First-principles data

Calculations on a vanadium dopant on a Si site in nickel monosilicide (NiSi) [Pnma, no. 62] with PBEsol on r²SCAN geometries yield a V site moment, m(V) of 1.18 μB.